compound	space group	system	functional	result
rhombohedral LaAlO3	-	substitutional Ag impurity at the Al site, 1 out of 8	r²SCAN+D3(BJ)-ATM	net spin moment of the cell 2 μB; largest spin moment on one atom 0.841 μB
Cd2Zn6SeS5Te2	Cm	-	r2SCAN	computed band gap 0.94 eV